First-principles data

## FeSi-type RuSi (P213), (001) surface, 11.8 Å film
PBE0 results
work function: 4.73 eV